At the AM05 level, trigonal CSi3 (space group P3m1) shows a density of states within about 0.4 eV of the Fermi level of 0.200 states/eV per atom.
At the DFT-LDA level, a neutral C-on-Sn antisite (4-fold site) in Sn2Si4C5Ge (space group Pm) (24-atom cell) shows a density of states within about 0.4 eV of the Fermi level of 0.141 states/eV per atom.
At the TPSS level, a neutral Pt-site vacancy in NiAs-type PtSn (space group P63/mmc) (calculated in a cell of 32 atoms) shows a density of states within about 0.4 eV of the Fermi level of 0.385 states/eV per atom.
According to rev-vdW-DF2, a neutral W vacancy in TiWSi4 (space group F222) (36-atom cell) has a density of states within about 0.4 eV of the Fermi level of 0.342 states/eV per atom.
According to r2SCAN meta-GGA, a La atom occupying a Ba lattice site in monoclinic ordered Ba0.5Sr0.5Si2 (space group P2/m) (site fraction 1/4) has a density of states within about 0.4 eV of the Fermi level of 0.296 states/eV per atom.
According to DFT (PBEsol), a (11-20)-oriented surface of hexagonal CoSe (cobalt selenide) (space group P63/mmc) (slab thickness = 5.3 Å) has a density of states within about 0.4 eV of the Fermi level of 0.895 states/eV per atom.
According to LAK, Zr substituting for Hf (next to 3 C and 3 N) in Hf2CN (space group R-3m) (25% Zr) has a density of states within about 0.4 eV of the Fermi level of 0.218 states/eV per atom.
At the DFT (PBE) level, rhombohedral Au-Cu-Sn compound Au2CuSn3 (space group R-3c) shows a density of states within about 0.4 eV of the Fermi level of 0.342 states/eV per atom.
According to DFT (PBE), a neutral B-site vacancy (site 2 of 6) in hexagonal NbWB4 (niobium tungsten boride) (space group P-6m2) (calculated in a cell of 48 atoms) has a density of states within about 0.4 eV of the Fermi level of 0.273 states/eV per atom.
According to DFT-LDA, cubic Mo4GaS8 (molybdenum gallium sulfide) (space group F-43m) (remark: doubtful) has a density of states within about 0.4 eV of the Fermi level of 0.372 states/eV per atom.
At the r2SCAN meta-GGA level, a Ni atom occupying a Co lattice site (site 8 of 8) in trigonal Co-Cu compound Co4Cu3 (space group P3m1) (12.5% Ni doping) shows a density of states within about 0.4 eV of the Fermi level of 0.568 states/eV per atom, a spin polarisation near the Fermi level of -50.13 %, a net spin moment of the cell of 12.88 μB and a largest spin moment on one atom of 1.923 μB.
At the AM05+SOC level, a Mo atom occupying a W lattice site in orthorhombic Ta-W compound TaW (space group Cmmm) (25% Mo doping) shows a density of states within about 0.4 eV of the Fermi level of 0.708 states/eV per atom.
At the r2SCAN meta-GGA level, a neutral Pd vacancy in Ba2PdO3 (space group Immm) (30-atom cell) shows a density of states within about 0.4 eV of the Fermi level of 0.367 states/eV per atom.
At the WC level, Si2CGe (space group P-4m2) shows a density of states within about 0.4 eV of the Fermi level of 0.135 states/eV per atom.
According to DFT (PBEsol), B substituting for N (site 2 of 6) in TiMo3CN3 (space group P3m1) (16.7% B) has a density of states within about 0.4 eV of the Fermi level of 0.477 states/eV per atom.
At the DFT (PBE) level, a Cl atom occupying a Se lattice site in trigonal WVS3Se (space group P3m1) (25% Cl doping) shows a density of states within about 0.4 eV of the Fermi level of 0.324 states/eV per atom.